DFT results

1. GaNbZn(1 0 0) (space group P4/nmm, #129), 3.7 Å thick film: PBEsol surface energy 1.94 J/m²